compound  space group  system  theory  calculated band gap [eV]
Ge4Lu3Sc  Cm  under biaxial strain of -1% in the (010) plane  r2SCAN meta-GGA  0.00
AlInK2Sb2  Cm  -  HSE06 hybrid DFT  0.75
AlO4W  Immm  at p = 20 GPa  MS-B86bl  0.00
Cl2INa  P6_3/mmc  -  GW (G₀W₀@r2SCAN)  4.37